First-principles data

crystal; case; theory; remark; result
a-NbO1.82N0.45 on GaN; -; r2SCAN with hybrid band edges; a learned potential made the glass; ΔEv (GaN relative to NbO1.82N0.45) 0.265 eV
Ccce AuSn4(010) on F-43m CdTe(100); -; r2SCAN+rVV10; -; "smallest cross-interface atomic separation 2.86 angstrom; interface dipole potential step ΔV -0.14 eV"
hexagonal Co(0001) on cubic Mg2Sn(111); -; r2SCAN+rVV10 with HSE06 band edges; this method failed a lab check: a barrier's change between two metals on one substrate; "φBn -0.18 eV; φBp 0.22 eV"
cubic ZrRu(110)/tetragonal Ga2AsP(100) [zincblende (110)] stack; -; r2SCAN+rVV10; -; "smallest cross-interface atomic separation 2.43 angstrom; interface dipole potential step ΔV -0.12 eV"
monoclinic MgWO4(110)/cubic C(110) stack; -; r2SCAN+rVV10; -; smallest cross-interface atomic separation 1.48 angstrom
bilayer with PtSTe on top of MoxW1−xSe2 (x = 0.5); -; r2SCAN+rVV10 with HSE06 band edges; -; ΔEc (PtSTe relative to Mo0.5W0.5Se2) -0.123 eV
largely disordered CuTi gate on a-HfSiO4, with 4.5 O/nm² at the interface; -; r2SCAN with HSE06 band edges; "a learned potential made the glass; doubtful"; φBp 4.621 eV
Ir/Si(111); -; DFT-r2SCAN; -; interface energy -2.45 J/m^2
SiO2(amorphous)/HfO2(largely crystalline) with a layer of 50% Ga–50% Gd mixed oxide; -; r2SCAN with HSE06's opening; "a learned potential made the glass; 4f levels left out"; calculated band gap Eg of the slab 5.051 eV
Se-on-As substitutional defect at the interface of In0.25Ga0.75As on (001)-oriented GaAs; 1.56×10¹⁴ atoms/cm²; DFT-r2SCAN; -; "relative energy (As site in bulk-like GaAs vs. main interface site) 0.12 eV; E(As site, 8th atomic layer of GaAs) − E(main interface site) 0.12 eV; energy difference ΔE when replacing As in the fourth GaAs atomic layer, measured from the main interface site 0.10 eV; dopant energy on the As lattice site in the second GaAs atomic layer from the interface, relative to the primary interface site 0.09 eV; energy change on moving the impurity from the main interface site to the As site in the first atomic layer of In0.25Ga0.75As 0.00 eV; relative energy (As site in bulk-like In0.25Ga0.75As vs. main interface site) -0.05 eV"
low-temperature CrI3(0001)/cubic Rb2Te(111) heterostructure; -; r2SCAN+rVV10 with HSE06 band edges; -; "ΔEv (CrI3 relative to Rb2Te) -0.81 eV; ΔEc (CrI3 relative to Rb2Te) -1.86 eV"
Ta3Fe gate on a-Al2O3; -; DFT-r2SCAN; "a learned potential made the glass; this method failed a lab check: effective work function on HfO₂"; effective work function 4.013 eV
Sb(0001) on TiN(001) (rock salt structure); -; r2SCAN+rVV10; -; "work of separation W_sep 0.79 J/m^2; work of adhesion (capped at twice the metal surface energy) 0.60 J/m^2; equilibrium contact angle 0 deg; separation between the metal and substrate slabs 2.90 angstrom"
monoclinic MoO2(010)/cubic ThN(111) stack; -; r2SCAN+rVV10; -; "work of separation W_sep 3.45 J/m^2; smallest cross-interface atomic separation 2.14 angstrom; contact potential 2.40 eV"
tetragonal MnIr(112)/tetragonal Si3Ge(112) [diamond structure (110)] stack; -; r2SCAN+rVV10; this method failed a lab check: work of separation; work of separation W_sep 4.08 J/m^2
orthorhombic Au2O3(100)/SiO2(110) (I-42d) heterostructure; -; r2SCAN+rVV10 with HSE06 band edges; -; "ΔEv (Au2O3 relative to SiO2) 1.24 eV; ΔEc (Au2O3 relative to SiO2) -4.08 eV"
RhAs/GaN(0001); -; r2SCAN with HSE06 band edges; this method failed its lab check; "φBn 1.22 eV; φBp 1.93 eV"
1L-GaSe contacted by TiN(110); -; r2SCAN+rVV10; the sheet didn't stay whole; "unrelaxed W_sep 1.522 J/m^2; sheet-to-surface distance 2.605 angstrom; work function Φ of the contact 3.081 eV; sheet-induced vacuum level shift 1.160 eV"
crystalline TiYC2 gate on a-ZrO2, with 4.5 O/nm² at the interface; -; DFT-r2SCAN; "a learned potential made the glass; this method failed its lab check"; effective work function 3.726 eV
Pm-3m LaPb3(111) on P-3m1 BaMg2As2(0001); -; r2SCAN+rVV10; -; "smallest cross-interface atomic separation 3.02 angstrom; interface dipole potential step ΔV 0.41 eV"
junction between YInO3 and PbHfO3 grown on NdScO3(001); -; a dielectric-dependent hybrid + SOC; -; "ΔEv (YInO3 relative to PbHfO3) -0.515 eV; calculated band gap of YInO3 4.789 eV; calculated band gap of PbHfO3 3.099 eV"
crystalline V3TaN4 gate on a-Al2O3, with 7 O/nm² at the interface; -; DFT-r2SCAN; "a learned potential made the glass; this method failed its lab check"; effective work function 6.221 eV
α-Al(111)/monoclinic SrGeO3(10-1) stack; -; r2SCAN+rVV10; -; "smallest cross-interface atomic separation 1.82 angstrom; interface dipole potential step ΔV 0.85 eV"
P63mc CdSe(10-10) on Pmn21 Te2SO7(010); -; r2SCAN+rVV10 with HSE06 band edges; -; "ΔEv (CdSe relative to Te2SO7) 3.12 eV; ΔEc (CdSe relative to Te2SO7) -0.25 eV"